DFT results

DFT-PBEsol gives Pb substituting for Sb in Ti4AuSbN2 (P-6m2) (1 in 4) a mean density of states in a window of roughly ±0.4 eV centred on EF of 0.700 states/eV per atom.
DFT-HSE06 predicts that the (0001) surface of Ni3Cu2Al (P-3m1) (6.2 Å film) (remark: doubtful: it includes the strain energy of another functional's geometry) has a surface energy σ of 2.01 J m⁻².
SevenNet-l3i5 (machine-learned potential) predicts that the potassium rhodium fluoride KRhF₆ (R-3) has an average volume per atom of 15.5 Å³ per atom.
rVV10 predicts that Rh substituting for W in 2H-WS2 (P63/mmc) (1 in 8) (remark: doubtful: the moment doesn't fit the electron count, so bands are partly filled on this k-mesh) has a theoretical gap between the highest occupied and lowest unoccupied levels of 0.000 eV.
DFT-r2SCAN gives RuCoCu2Al5 (Imm2) a net spin moment of 0.21 Bohr magnetons per atom.
MS0 predicts that U₂CoPtSn intermetallic (Pmc2₁) (remark: doubtful) has a mean density of states in a window of roughly ±0.4 eV centred on EF of 1.752 states/eV per atom, a spin polarization near the Fermi level of 60.86 % and a largest local magnetic moment (spin contribution) of 1.727 Bohr magnetons.
DFT-PBEsol predicts that the (11-20) surface of Sr2P (R-3m) (4.5 Å film) has an E_vac − EF of 2.62 eV.
DFT-PBEsol gives the (11-20) facet of vanadium tin oxide VSnO₂ (R-3m) (t_film = 9.1 Å) (remark: doubtful) a surface energy σ of 0.55 J m⁻².
DFT-r2SCAN predicts that the (10-10) facet of NbMo₂ intermetallic (P-3m1) (t_film = 15.5 Å) has a mean nearest-neighbour distance of 2.685 Å, a vertical distance between the film's topmost and bottommost nuclei of 14.10 Å and a minimum distance between any two atoms of 2.554 Å.
DFT-PBEsol gives a (11-20)-oriented ordered In₀.₅Al₀.₅P₀.₇₅As₀.₂₅ surface (P3m1) (t_film = 8.1 Å) a VBM depth below vacuum of 5.54 eV.
WC predicts that a (101)-oriented scheelite-type LuVO₄ surface (t_film = 4.5 Å) (remark: doubtful: it includes the strain energy of another functional's geometry) has a surface energy σ of 0.84 J m⁻².
DFT-r2SCAN predicts that a bismuth atom occupying a silicon lattice site (site 1 of 2) in ordered Mg₀.₅Zn₁.₅RhSi (P3m1) (1/8 substitution) has a mean density of states in a window of roughly ±0.4 eV centred on EF of 0.186 states/eV per atom.
DFT-r2SCAN predicts that V₄Pd₃AuNi₁₆ intermetallic (P-43m) has a formation energy per atom of -0.08 eV/atom.
HSE06+D3 predicts that a 2D slab of BiSb₃S₂Te₄ (Pm) (2 layers thick) has a cleavage energy Ecl of 0.24 J m⁻².
DFT-PBEsol predicts that a chlorine atom occupying a sulfur lattice site (site 5 of 5) in Mg₂Pb₅S₅Se₂ (Cm) (1/15 substitution) has a substitutional energy of -0.32 eV.
PBEsol+DMFT gives the sodium scandium chromium selenide Na₂ScCrSe₄ (P2/m) a long-time d-shell moment in the paramagnet (maximum over sites) of 3.267 Bohr magnetons and a largest equal-time local magnetic moment of any d shell of 3.458 Bohr magnetons.